DFT results

With r²SCAN with semicore states, we obtain for an In atom (bonded to 6 O at 2.12 to 2.44 Å) in melt-quenched amorphous InGaZnO<sub>4</sub> (quench rate 270 K/ps) (defect-free, quenched sample 4) (remark: such values missed their lab check, which had only other elements; a learned potential made the glass) a ¹¹⁵In nuclear quadrupole coupling constant (C_Q) of 235 MHz.